Crystal; Symmetry; System; Method; Remark; Result
Rh; Fm-3m; freestanding 3.04-nm-thick (100)-oriented thin film, [001] transport, 16 ML slab, 300 K; r2SCAN; not checked against measurements; "ballistic electrical conductance per unit transverse length 73.0 G₀/nm; conductance per unit cross-section in the ballistic limit 1.86 ×10¹⁵ S/m²; area-normalized ballistic conductance relative to bulk 0.781; σ/σ_bulk in the constant relaxation time approximation with τ = τ_bulk 0.624"
splitting of adsorbed Si2H6 into adsorbed SiH3SiH2 and one hydrogen adatom on Si-terminated CoSi2(111) with silicon predeposited at an areal density of 16.1 atoms/nm²; -; supercell area of 1.12 nm²; RPBE//rev-vdW-DF2; -; "transition-state energy relative to the separately adsorbed products 1.54 eV; transition-state energy relative to the gas-phase reactant 0.90 eV"
diamond (C); -; Bi substitutional, defects of charge +1, ignoring scattering from mobile carriers; PBEsol (partly with r²SCAN force constants) + T-matrix and Boltzmann transport; "the same calculation in r2SCAN missed its lab check on dopants that give free carriers; from a small supercell, whose images affect the defect strongly"; "300 K lattice thermal conductivity at a defect density of 1E17 cm-3 2280 W/(m·K); κph (T = 300 K, n_def = 1 × 10¹⁸ cm⁻³) 2090 W/(m·K); κL at 300 K with 1 × 10¹⁹ defects/cm³ 1380 W/(m·K); κL at 300 K with 1 × 10²⁰ defects/cm³ 412 W/(m·K)"
α-cristobalite SiO2(101) with 4.9 single silanols per nm²; -; "reaction O-Zr(NMe2)3* + H → O-Zr(NMe2)2(NMeCH2)* + H2 (hydrogen abstraction by a radical; following O-H* + Zr(NMe2)4 → O-Zr(NMe2)3* + HNMe2; the grafted Zr is bonded to one O and one OH of the surface), 1.63 nm² cell"; ωB97M-V//r²SCAN+rVV10; not checked against measurements; "adsorption energy prior to reaction, negative for binding 0.19 eV; reaction energy ΔE, separated reactants → separated products -0.58 eV; reaction energy excluding product desorption (separated reactants to adsorbed products) -0.69 eV; desorption energy of the gas-phase product 0.11 eV"
a free-standing (001) film of 6 cation layers cut from brookite (Pbca) TiO2; -; indexed on a 9.2 × 5.4 × 5.1 Å cell, bare; r²SCAN+rVV10; "not checked against measurements; the k-mesh can miss a band edge"; EA (bulk band edge, mean of both faces) 4.75 eV
amorphous phase of In-Ga-Zn-O with 4:2:3 cation stoichiometry; -; Ga atom (bonded to 5 O at 1.90 to 2.01 Å), sample 1, generated by quenching, no defect introduced; r²SCAN with semicore states; "such values missed their lab check; a learned potential made the glass"; gallium-71 quadrupolar coupling C_Q 23.0 MHz
isolated neutral Mn–Te atom pair; -; lowest electronic state found, head-on collision, vs. center-of-mass energy; scalar-relativistic MP2; not checked against measurements; classical turning point at 3000 eV 0.4403 Å
Ga–N bond-breaking step in the wet etching of GaN (modeled by the Ga(OH)2(H2O)-NHGa(OH)2(H2O) cluster) by CH3COOH(aq); -; extra explicit waters: 3, etchant: 1 M, path: new group binds to the metal first; ωB97M-V/SMD//B3LYP-D4; "this method missed its lab check; the metal has fewer neighbors than in many solids, so may react far more easily than its film; the metal may hold too few waters; ωB97M-V's barriers on metals are below measured ones; forms with a further bridge, which can be much lower, were left out"; "gas-phase electronic energy term in the Gibbs free energy barrier ΔG‡ at 25 °C 36.1 kJ/mol; continuum solvation component of the Gibbs free energy barrier at 25 °C 19.8 kJ/mol; ZPE contribution to ΔG‡ at 25 °C -8.9 kJ/mol; thermal enthalpy contribution to ΔG‡ at 25 °C -1.9 kJ/mol; entropy correction (-TΔS) to the Gibbs activation energy at 25 °C 2.9 kJ/mol"
low-density a-InGaZnO4 (ρ = 5.53 g/cm³); -; "O atom (bonded to 1 In and 2 Ga; to 1 In, 2 Ga and 1 Zn without the defect; 3.49 Å from the defect) at an O vacancy (charge +2; the missing O was bonded to 2 In and 1 Ga; nearest metals In at 2.5 Å, Ga at 3.0 Å, In at 3.0 Å, Zn at 3.1 Å and In at 3.3 Å)"; r2SCAN; "such values missed their lab check; a learned potential made the glass"; "¹⁷O quadrupole coupling C_Q (eQV_zz/h) 3.69 MHz; asymmetry parameter η of the electric field gradient tensor 0.89"
gas-phase reaction WO2F2 + H2 → WO2HF + HF; -; -; r²SCAN-D4//PBE0-D3(BJ); not checked against measurements; Δ‡H (one step, 298 K, from separated reactants) 133.2 kJ/mol
aqueous cleavage of the Si-Cl bond of Si(OSiH3)(OH)2-Cl (a cluster model of SiO2 with leftover Cl) by HF; -; 1 M etchant, 3 more waters treated explicitly, associative channel; LC-ωPBE-D3(BJ)/SMD//B3LYP-D4; this method missed its lab check; "relative Gibbs energy of the pre-reactive complex (25 °C, separated reactants as zero) 19.7 kJ/mol; Gibbs free energy of the first transition state (Si-F bond formation and 2 H transfers) relative to the separated reactants at 25 °C 45.2 kJ/mol; free energy of the adduct intermediate relative to the isolated reactants at 25 °C 24.6 kJ/mol; free energy of the second transition state (Si–Cl bond breaking) relative to the isolated reactants at 25 °C 27.3 kJ/mol; ΔG of the product complex vs. separated reactants (25 °C) -23.2 kJ/mol"
hydroxylated β-Ga2O3(010), with 5.8 terminal OH and 5.8 bridging OH per nm²; -; reaction O-H* + SnI4 → O-SnI3* + HI (first ligand exchange), 1.37 nm² cell; r²SCAN+rVV10; not checked against measurements; "adsorption energy prior to reaction, negative for binding -1.49 eV; reaction energy ΔE, separated reactants → separated products -0.16 eV; overall reaction energy at the best site found, separated reactants to separated products -0.59 eV; reaction energy excluding product desorption (separated reactants to adsorbed products) -0.69 eV; desorption energy of the gas-phase product 0.52 eV"
gaseous BCl3(AsH3); -; name: (arsine)trichloroboron; PBE0-D3(BJ)//ωB97X-D3(BJ); "not checked against measurements; DFT may falsely share the charge between the ion's pieces"; adiabatic ionisation energy (cation relaxes to weakly associated fragments) 9.11 eV
the aqueous equilibrium [In(CH3N5)(OH)(H2O)4]²⁺ ⇌ [In(CH3N5)(OH)2(H2O)3]⁺ + H⁺; -; ligand, in any protonation state: 5-aminotetrazolate; ωB97M-V/C-PCM//B3LYP-D4 with no outer waters and a literature proton hydration energy; the same calculation in ωB97M-V/SMD missed its lab check; −log₁₀ Ka (T = 25 °C) -1.4
4H-SiC; P63mc; F–F complex (F_C–F_i), 4H polytype, charge +1, spin 1/2, on the quasi-cubic site of C, about C1 symmetry, nucleus: F with 2 Si at 1.76 to 1.80 Å, part of the defect, 2.95 Å from the atom with the most spin; DD-PBE0 on HSE06 geometries; probably depends on the cell's size; "a_iso(¹⁹F) 881 MHz; axial component b of the fluorine-19 hyperfine interaction (A∥ = a_iso + 2b) -7.39 MHz; atomic spin population (Voronoi partitioning) 0.031 electrons"
ScGe; Cmcm; -; r2SCAN; not checked against measurements; "Sharvin conductance per unit area through the (001) plane 0.779 ×10¹⁵ S/m²; Sharvin conductance per unit area through the (100) plane 0.231 ×10¹⁵ S/m²; Sharvin conductance per unit area through the (010) plane 0.316 ×10¹⁵ S/m²; Sharvin conductance per unit area through the (110) plane 0.253 ×10¹⁵ S/m²; Sharvin conductance per unit area through the (101) plane 0.580 ×10¹⁵ S/m²; Sharvin conductance per unit area through the (011) plane 0.732 ×10¹⁵ S/m²"